Formula, Space group, System, Theory, Remark, Result
InGa3S4, P3m1, -, SevenNet-0+D3(BJ) (machine-learned potential), -, ΔEf -0.7 eV/atom
InAuLi4Ge2, #166, cell parameters taken from Li4AuInSn2, revPBE, -, DOS near EF (about ±0.2 eV) 0.354 states/eV per atom
Mg2GaAl3O8, Cm, +0.75% uniaxial strain along [010], MACE-MPA-0 (machine-learned potential), -, cell volume per atom 10 Å3/atom
CdZn3S4, P-43m, -, LDA, -, hole effective mass mh* harmonically averaged over directions 0.337 m₀
Sn2Rb2O5, #123, -2.4% [100] uniaxial strain, LAK, -, DOS near EF (about ±0.2 eV) 0.037 states/eV per atom
AlP, #187, -, MACE-MPA-0 (machine-learned potential), -, cell volume per atom 16 Å3/atom
Ga2InBSb4, #25, -, PET-OMat-S (machine-learned potential), -, ΔEf 0.1 eV/atom
ordered Sr0.5Ca0.5CuO2, #123, (001) plane strained biaxially by -0.5%, GGA-PBEsol, doubtful, "average in-plane normal stress (+ tensile, − compressive) -2.223 GPa"
CsTe2Se6, #166, -, GGA-PBEsol, -, calculated density 4.633 g cm⁻³; avg. NN distance rNN 2.730 Å; lattice parameter a 9.420 Å; cell length c 24.12 Å; mean bond length between the Se site and its 2 nearest neighbours 2.592 Å
ordered In0.5Ga0.5S, #187, -, MACE-MPA-0+D3(BJ) (machine-learned potential), -, single-crystal elastic constant C44 13.41 GPa; Poisson's ratio (Hill) 0.250
L21 AlCu2Zr, -, -, PET-OMat-S (machine-learned potential), -, ΔEf -0.4 eV/atom
Li2PdH4, I4/mmm, -, r²SCAN, doubtful: it includes the strain energy of another functional's geometry, ΔEf -0.4 eV/atom